First-principles data

In₂LaO₄ in Cmcm, no. 63 | GGA-PBEsol | volume: 14 Å³ per atom
Ca₂S₆SnZr in P2₁/c, no. 14 | HSE06@PBE | calculated band gap: 1.6 eV
GeSi₂ in P3̄m1, no. 164, -2.4% (0001) biaxial strain | SevenNet-0 (machine-learned potential) | volume: 21 Å³ per atom
HgSe₆Sn₅ in C2/m, no. 12 | r2SCAN meta-GGA | mean distance from the Hg site to its 6 nearest neighbours: 3.007 Å